Within DFT-r2SCAN, AuNiF (Cmc2₁) is found to have a N(E_F) with SOC of 0.31 per eV per atom.
Within DFT-r2SCAN, FeY₄Sb (C2/c) is found to have a mean atomic volume of 27.6 Å³/atom.